First-principles data

When MnB2O4 (I-4) is calculated with DFT-HSE06, the Heyd–Scuseria–Ernzerhof (HSE06) energy gap E<sub>g</sub> is 5.88 eV.